{"formula": "As2Se3", "sg": "C2/m, monoclinic", "case": "Au_As, Wyckoff letter i, multiplicity 4, bonded to 3 Se, mean bond length 2.47 Å", "xc": "DFT-HSE06", "remark": "a lower state may be missing; spin-orbit coupling matters here, and is left out; less sure for a partly filled d or f shell; a charge may not be stable; this method missed its lab check", "E_CBM - E(2+/1+) [eV]": 0.86, "donor ionization energy (1+/0) [eV]": 0.71}
{"formula": "6-atom indium cluster supported on monolayer HfS2 in the 1T phase", "case": "unreacted adsorbed state", "xc": "rev-vdW-DF2", "remark": "the same calculation in r2SCAN+rVV10 missed its lab check; a larger cell may hold a lower, longer shape", "flat-lying to heaped or upright conversion energy [eV]": 0.46}
{"formula": "Si3Ge in the P-4m2 structure with 2.08% substitution of Si by Zn (7.5×10²⁰ cm⁻³)", "case": "ordered alloy host, neutral dopants in a periodic supercell, site with 2 Si and 2 Ge neighbors, lattice fixed at undoped r2SCAN values, C_2v site, without spin-orbit coupling", "xc": "TASK on r²SCAN geometries", "remark": "not checked against measurements; another form is close in energy, and other methods may prefer it", "rigid-band E_V − E_F of the undoped host at the same hole density [eV]": 0.479, "rigid-band DOS at E_F of the host at the same p-type carrier concentration [per eV per cm³]": 5.3e+21}
{"formula": "elementary step HCHO* → CH2* + O* on C2H5-covered Ru(0001) with 5.9 preadsorbed C2H5 per nm²", "case": "cell cross-section 1.02 nm^2", "xc": "harmonic transition-state theory on rev-vdW-DF2", "remark": "this method missed its lab check on clean surfaces' barriers; the layer rearranges into a higher form than its reference, and a lower one may exist", "log10 k_b (s⁻¹ per site, unit coverages) at 300 °C": -4.4}